Simulation summary

* Fm-3m MgS(100) on I-42d CuInSe2(103): r2SCAN+rVV10 work per unit area to separate the interface into two free surfaces 0.357 J m⁻², shortest interfacial contact distance 2.62 Å, interface dipole potential step ΔV -1.30 eV
* cubic NaH (100)/cubic MgSe (100) interface: r2SCAN+rVV10 work per unit area to separate the interface into two free surfaces 0.385 J m⁻², shortest interfacial contact distance 2.11 Å, interface dipole potential step ΔV -2.81 eV
* orthorhombic Gd$_3$NbO$_7$ (010)/triclinic HfZrO$_4$ (001) [baddeleyite (001)] interface: r2SCAN+rVV10 work per unit area to separate the interface into two free surfaces 1.88 J m⁻², shortest interfacial contact distance 2.07 Å, interface dipole potential step ΔV -0.0136 eV
* cubic ThN (100)/tetragonal Ba$_3$TiS$_5$ (001) interface: r2SCAN+rVV10 (remark: this method failed a lab check: work of separation) work per unit area to separate the interface into two free surfaces 0.781 J m⁻²
* cubic Na (110)/cubic Nb$_3$Sn (100) interface, fit 3: r2SCAN+rVV10 work per unit area to separate the interface into two free surfaces 1.26 J m⁻², shortest interfacial contact distance 3.14 Å, contact potential difference -1.24 eV
* orthorhombic PtSi (100)/tetragonal Ba$_2$ZrS$_4$ (001) interface, fit 2: r2SCAN+rVV10 (remark: this method failed a lab check: work of separation) work per unit area to separate the interface into two free surfaces 0.989 J m⁻²
* cubic HfB$_{12}$ (110)/cubic NiMnSb (110) interface: r2SCAN+rVV10 work per unit area to separate the interface into two free surfaces 2.69 J m⁻², shortest interfacial contact distance 2.06 Å, contact potential difference 1.02 eV
* cubic Pd (111)/orthorhombic BaPd (010) interface: r2SCAN+rVV10 work per unit area to separate the interface into two free surfaces 2.13 J m⁻², shortest interfacial contact distance 2.64 Å, contact potential difference 3.13 eV
* orthorhombic KAuO$_2$ (011)/hexagonal MoTe$_2$ (0001) interface: r2SCAN+rVV10 work per unit area to separate the interface into two free surfaces 0.365 J m⁻², shortest interfacial contact distance 3.36 Å, interface dipole potential step ΔV -0.218 eV
* cubic Cs (110)/hexagonal Cr$_2$AlC (10$\bar{1}$0) interface: r2SCAN+rVV10 work per unit area to separate the interface into two free surfaces 0.840 J m⁻², shortest interfacial contact distance 3.10 Å, contact potential difference -2.30 eV
* monoclinic CuAl (11$\bar{2}$)/tetragonal Ba$_2$ZnN$_2$ (110) interface: r2SCAN+rVV10 (remark: this method failed a lab check: work of separation) work per unit area to separate the interface into two free surfaces 1.35 J m⁻²
* monoclinic LuNbO$_4$ (010)/monoclinic TaON (100) interface: r2SCAN+rVV10 work per unit area to separate the interface into two free surfaces 2.26 J m⁻², shortest interfacial contact distance 2.09 Å, interface dipole potential step ΔV -0.904 eV